First-principles data

Calculations on magnesium-doped wurtzite ZnO (8.33% of cation sites) (stress-free, one quasi-random Zn44Mg4O48 cell, uniform polarization reversal through the layered hexagonal structure) with r2SCAN yield a spontaneous polarization (half the charge switched along c) of 84.3 μC/cm².